DFT results

bismuth silicide (BiSi₃) in #229, (001)-plane biaxial strain: +2% | WC | near-Fermi-level density of states (DOS, window half-width ≈ 0.2 eV) 0.558 states/eV per atom | strain energy 10.34 meV atom⁻¹ | avg. in-plane stress (+ = tension) 3.822 GPa
intermetallic MnFe₃Ni₄ in #10, +1.5% biaxial strain parallel to (001), zero out-of-plane strain | AM05 | near-Fermi-level density of states (DOS, window half-width ≈ 0.2 eV) 0.949 states/eV per atom | spin polarization near the Fermi level 2.07 % | maximum site-projected spin moment 2.520 μB
rutile MoO₂ in #136, at 5 GPa, starting from the P-421m structure | DFT (r2SCAN) | near-Fermi-level density of states (DOS, window half-width ≈ 0.2 eV) 0.198 states/eV per atom | spin polarization near the Fermi level 100 % | maximum site-projected spin moment 1.899 μB
titanium chromium oxide (TiCr₃O₆) in #146, uniaxial [1-100] strain of +2% | DFT-PBEsol | near-Fermi-level density of states (DOS, window half-width ≈ 0.2 eV) 0.365 states/eV per atom | spin polarization near the Fermi level -99.72 % | maximum site-projected spin moment 2.177 μB | strain energy 1.901 meV atom⁻¹ | σ_uniaxial (tensile > 0) 3.526 GPa
intermetallic Th₂Cu in #140, lattice fixed to that of Th₂Au | DFT (LDA) | near-Fermi-level density of states (DOS, window half-width ≈ 0.2 eV) 1.355 states/eV per atom
manganese iron germanide (MnFeGe₄) in #97 | DFT (r2SCAN) | near-Fermi-level density of states (DOS, window half-width ≈ 0.2 eV) 0.386 states/eV per atom | spin polarization near the Fermi level -16.49 % | maximum site-projected spin moment 2.293 μB
AgSnF6 in P-1 | WC (remark: doubtful: it relaxed to a cell whose proportions differ from the given one's by over 8%) | near-Fermi-level density of states (DOS, window half-width ≈ 0.2 eV) 0.779 states/eV per atom
intermetallic Ti₂MoRu in #123 | DFT-PBEsol | near-Fermi-level density of states (DOS, window half-width ≈ 0.2 eV) 0.733 states/eV per atom | Fermi-surface average of vF 5.265 10⁵ m/s | direction-averaged Drude plasma frequency 6.768 eV | intraband plasma frequency ωp (E ∥ ab) 6.951 eV | c-axis Drude plasma frequency 6.386 eV | direction-averaged ρλ 6.748 10⁻¹⁶ Ω m²